zinc-blende indium monophosphide, missing P atom (V_P), charge -1, atom: P with 4 In at 2.55 to 2.59 Å, 4.2 Å from the defect; DFT (r2SCAN) (remark: the vacancy's electrons may be shared out unevenly); ground-state q_Bader(P) -0.83 e; change in P Bader charge relative to the perfect crystal -0.01 e